Computed values

Formula, System, Method, Remark, Result
clean C54-TiSi2(001) slab, "surface Ti atom (bonded to 7 Si, and to Cl and Al of the adsorbate; 0.1 Å above the adsorbate-free surface's top heavy atom) beside reacted AlCl3 (inserted into a surface bond), coverage = 0.64/nm2", RPBE ΔSCF on r2SCAN+rVV10 geometries, "its lab check passed, but had no case like this; the thin slab distorts; the surface is metastable, as it has a lower form; its calibration, in a metal, may not carry over; other products may be lower", "core-level Ti 2p3/2 binding energy (from the Fermi level, calibrated to one measured line) 453.97 eV"
clean TiN(100), "surface Ti atom (bonded to 5 N and H; 0.1 Å below the adsorbate-free surface's top heavy atom) beside intact adsorbed SiHCl3, coverage = 0.86/nm2", RPBE ΔSCF on r2SCAN+rVV10 geometries, "its lab check passed, but had no case like this; its calibration, in a metal, may not carry over; at best metastable, as a reacted form is lower", "core-level Ti 2p3/2 binding energy (from the Fermi level, calibrated to one measured line) 454.72 eV"
TiN(001)/amorphous HfO2/TiN(001), Ti atom (bonded to 1 O at 1.89 Å and 6 N at 2.07 to 2.33 Å; bonded to the added O; 2.1 Å into the electrode from the electrode's outer plane) at interstitial O (3.2 Å into the electrode from the electrode's outer plane) in a stack, r2SCAN ΔSCF, "atoms' shifts narrowly missed their lab check; one small model of the interface; the stack has a lower, rebuilt form", "core-level Ti 2p3/2 binding energy (from the Fermi level, calibrated to one measured line) 455.31 eV; core-level Ti 2p binding-energy shift (relative to the mean line inside the electrode without the defect) 0.13 eV"